Simulation summary

Task: estimate the GGA-PBEsol result for trigonal InAlN₂ [P3m1] (under 15 GPa pressure).
Answer: lowest zone-centre optic mode frequency (negative when imaginary) 129.8 1/cm

Q: What does rigid-ion Morse (force field) give for cubic BaTiO3 [Pm-3m] (+2% uniaxial strain along [001])?
A: The total energy per atom referenced to zero strain is 1.989 meV atom⁻¹ and the tension-positive uniaxial stress is 2.445 GPa.

Task: estimate the GGA-PBE result for tetragonal praseodymium oxide chloride (PrOCl) [P4/nmm] (under biaxial strain of -3% in the (001) plane).
Answer: total magnetic moment per atom 0.67 μB/atom

Task: estimate the MS2 result for tetragonal SiGe [I4̄m2].
Answer: mean density of states in a window of roughly ±0.2 eV centred on EF 0.349 states/eV per atom and average electron speed at the Fermi level 13.54 10⁵ m/s

Q: What does rev-vdW-DF2 give for SnGeBi4Se8 [C2/m]?
A: The density is 7.062 g/cc, the avg. NN distance rNN is 2.875 angstrom, the unit-cell edge length a is 26.13 angstrom, the b-axis lattice constant is 4.157 angstrom, the c-axis length is 7.214 angstrom and the β (conventional cell) is 95.36 degrees.

Task: estimate the PBEsol+D3(BJ) result for t-elemental selenium (uniaxial strain ∥ [0001]: -2%).
Answer: calculated band-gap energy 0.54 eV
When unstrained Se (hexagonal (grey, metallic), P3121) is measured, the band gap is 1.79 eV (300 K).

Task: estimate the GW (G₀W₀@PBE) result for hexagonal CsInO₂ [P6₃/mmc].
Answer: calculated band-gap energy 3.35 eV

Q: What does GGA-PBE give for monoclinic BST 50/50 (BaSrTi₂O₆) [Cm]?
A: The smallest first-neighbour distance of strontium is 2.678 angstrom and the maximum first-shell bond length around strontium is 2.988 angstrom.